GGA-PBEsol predicts that Nb₅Ag (P4/mmm, tetragonal) has a volume of 17.5 Å³ per atom.
PET-OMat-S+D3(BJ) (machine-learned potential) gives As₂SeSBr₂ (Pm, monoclinic) a volume of 25.7 Å³ per atom.
GGA-PBEsol gives Zr₂N (P-3m1, trigonal) a volume of 16.0 Å³ per atom.
r²SCAN gives Mn₂OSe (Fdd2, orthorhombic) a volume of 17.5 Å³ per atom.
r²SCAN predicts that MgZrPbO5 (P-1) has a volume of 12.8 Å³ per atom.
GGA-PBEsol gives LiNbRhIn (F-43m) a volume of 15.4 Å³ per atom.
GGA-PBEsol gives Cd₂SnGeAs₄ (I-4, tetragonal) a volume of 26.4 Å³ per atom.
GGA-PBEsol predicts that KNaTeBr4Cl2 (C2) has a volume of 34.3 Å³ per atom.